Simulation summary

## CaMn2Nb3O9 (P3c1), (01-12) surface
r2SCAN meta-GGA results
surface energy σ: 1.1 J/m²

## rock-salt GaTe (Fm-3m), (311) surface
r2SCAN+rVV10 results
surface energy σ: 0.5 J/m²

## orthorhombic NaLaRh2O6(211) surface (Pmn2_1)
r2SCAN meta-GGA results
surface energy σ: 1.3 J/m²

## tetragonal CaPt2Be2(116) surface (I4/mmm)
DFT-LDA results
surface energy σ: 1.6 J/m²